Simulation summary

We ran r2SCAN on P1 Pd5 Zn1 (space group P4/mmm, #123) (remark: not checked against measurements) and found that its SF, summed over both spins is 20.1 Å⁻², its ⟨vF⟩ is 6.76 ×10⁵ m/s and its DOS at EF is 0.289 states/(eV atom).

When Mg on Zn's site next to Zn on Ga's site in InGaZnO4 (space group P2/m) (Ga and Zn ordered in rows, charge -1, atom: Mg with 5 O at 1.94 to 2.12 Å, part of the defect) is calculated with r2SCAN, the QTAIM atomic charge of Mg in the ground state is 1.67 e.

When the vapor-phase elimination of atomic Cl from TaF3Cl2 to give TaF3Cl is calculated with B2GP-PLYP-D3(BJ)//ωB97X-D3(BJ) (remark: not checked against measurements), the BDE(0 K) is 4.22 eV.

When an isolated neutral Kr–Rh atom pair (state: lowest found, energy reference: free atoms) is calculated with scalar-relativistic PBE0 (remark: not checked against measurements), the interatomic potential energy U(r) at r = 2.2 Å is 0.527 eV, the interatomic potential energy U(r) at r = 2.4 Å is 0.184 eV, the interatomic potential energy U(r) at r = 2.6 Å is 0.139 eV, the interatomic potential energy U(r) at r = 2.8 Å is 0.119 eV and the interatomic potential energy U(r) at r = 3 Å is 0.054 eV.

We ran ωB97M-V/SMD//B3LYP-D4 on the aqueous cleavage of the Si-N bond of Si(NH2)3-NHBH2 (a cluster model of SiBN) by water (3 further explicit waters, in pure water, associative path) (remark: this method missed its lab check; the change with temperature is unreliable; probably overstates the barrier, as another protonated group would leave first; ωB97M-V's Si-N barriers are far below those from measured etch rates) and found that its Gibbs energy of activation at 80 °C taken as the largest increase from the reactants or any preceding minimum on or off the reaction path is 100.4 kJ mol⁻¹, its decadic logarithm of the Eyring–Polanyi rate per bond in s⁻¹ at 80 °C in neat water is -2.0, its Gibbs energy of activation at 160 °C taken as the largest increase from the reactants or any preceding minimum on or off the reaction path is 103.5 kJ mol⁻¹ and its decadic logarithm of the Eyring–Polanyi rate per bond in s⁻¹ at 160 °C in neat water is 0.5.

We ran r2SCAN on H at an interstitial site in rhombohedral BaTiO3 (space group R3m, #160) and found that its net atomic charge of H from Bader analysis, defect charge state +1 is 0.53 e.

We ran HSE06 on r²SCAN geometries on an In atom (neighbours O at 2.05, 2.12, 2.12, 2.15, 2.19 and 2.61 Å; nearest metal Zn at 3.12 Å; 4.78 Å from the defect) at an O vacancy (charge +1; the missing O was bonded to 2 In and 1 Zn; nearest metals In at 2.0 Å, Zn at 2.1 Å, In at 2.2 Å, Ga at 3.5 Å and In at 3.5 Å) in amorphous In-Ga-Zn-O (In:Ga:Zn = 4:2:3) (remark: a learned potential made the glass; it may ionize in a larger cell; this form is never the stable one in HSE06) and found that its s-like net spin within the atom's PAW radius is 0.003 electrons, its α minus β p-electron population in the atom's PAW sphere is 0.001 electrons and its nd↑ − nd↓ in the atom's PAW sphere is 0.000 electrons.

When an isolated neutral Co–Au atom pair (most stable electronic state found) is calculated with scalar-relativistic r²SCAN, the energy of the second-lowest electron configuration found relative to the lowest at r = 1.2 Å is 0.03 eV, the energy of the second-lowest electron configuration found relative to the lowest at r = 1.3 Å is 0.02 eV, the energy of the second-lowest electron configuration found relative to the lowest at r = 1.4 Å is 0.20 eV, the energy of the second-lowest electron configuration found relative to the lowest at r = 1.5 Å is 0.20 eV, the energy of the second-lowest electron configuration found relative to the lowest at r = 1.6 Å is 0.03 eV and the energy of the second-lowest electron configuration found relative to the lowest at r = 1.8 Å is 0.15 eV.

When the transformation of Si(CH3)(OSiH3)3 plus H2O into CH4 plus Si(OH)(OSiH3)3 under aqueous conditions (1 M undissociated species in pure water, implicit solvent only) is calculated with ωB97M-V/C-PCM//B3LYP-D4 (remark: checked against only a few measurements), the Gibbs free energy of reaction at 25 °C is -103.2 kJ mol⁻¹.

We ran CCSD(T)//PBE0-D3(BJ) on the gas-phase reaction SiH3(NEtMe) → SiH4 + MeN=CHMe (remark: not checked against measurements) and found that its one-step activation enthalpy at 298 K is 306.2 kJ mol⁻¹.

When an adlayer of NH2 on Ru/Si-terminated CsCl-type RuSi(110) (0.97 nm² cell) is calculated with r²SCAN+rVV10//rev-vdW-DF2 (remark: not checked against measurements; at best metastable in rev-vdW-DF2; lies above a mixture of thinner and denser layers in rev-vdW-DF2), the mean reaction energy per adsorbate for forming the adlayer from NH3(g) and H2(g), at 13.4 nm⁻² is 0.16 eV.

When Ta-doped 2H-WS2 (P63/mmc) with 3.12% of W sites substituted (5.7×10²⁰ cm⁻³) (non-SOC calculation, bulk layered phase, ordered array of charge-neutral dopants, undoped lattice constants from r2SCAN+rVV10) is calculated with LAK on r²SCAN+rVV10 geometries (remark: the same calculation in HSE06 missed its lab check), the optical effective mass of holes m*_opt is 0.758 mₑ and the unscreened Drude plasma energy is 1.02 eV.

When Co on In's site in bixbyite In2O3 (space group Ia-3) (S6-symmetric In site, neutral) is calculated with r²SCAN + T-matrix and Boltzmann transport (remark: this method missed its lab check), the κph (T = 300 K, n_def = 1 × 10¹⁷ cm⁻³) is 13.4 W m-1 K-1, the phonon thermal conductivity at 300 K and a defect density of 1 × 10¹⁸ cm⁻³ is 13.4 W m-1 K-1, the κL at 300 K with 1 × 10¹⁹ defects/cm³ is 13.4 W m-1 K-1, the κ_latt(300 K) at a defect concentration of 1×10²⁰ cm⁻³ is 12.7 W m-1 K-1 and the κL at 300 K with 1 × 10²¹ defects/cm³ is 9.86 W m-1 K-1.

We ran r²SCAN-D4//PBE0-D3(BJ) on the gas-phase reaction BF(OH)2 → B(OH)2 + F (remark: not checked against measurements) and found that its BDE at 298 K is 684.5 kJ mol⁻¹.

When V_O near the SiO2/4H-SiC interface, polar (0001) and (000-1) faces (depth 3.4 Å from interface 1 into amorphous SiO2, 4H-SiC Si face (0001), site bonded to 2 Si) is calculated with r2SCAN (remark: one site in one model; the same calculation in HSE06 missed its lab check), the +2/0 trap level above the valence band edge of 4H-SiC is 0.47 eV.

When an isolated pair of neutral C and Cd atoms (lowest electronic state found, relative to the separate atoms) is calculated with scalar-relativistic LDA (remark: not checked against measurements), the interatomic potential energy U(r) at r = 0.45 Å is 817.2 eV, the interatomic potential energy U(r) at r = 0.5 Å is 612.1 eV, the interatomic potential energy U(r) at r = 0.6 Å is 343.1 eV, the interatomic potential energy U(r) at r = 0.7 Å is 194.6 eV, the interatomic potential energy U(r) at r = 0.8 Å is 114.1 eV and the interatomic potential energy U(r) at r = 0.9 Å is 69.30 eV.